DFT results

1. trigonal Sr2CdO3 [P-3m1], at the lattice parameters of Ca2CdO3: DFT (PBEsol) computed band gap 2.85 eV
2. trigonal Sn2TaS3Te3 [P3m1]: r²SCAN-L computed band gap 0.00 eV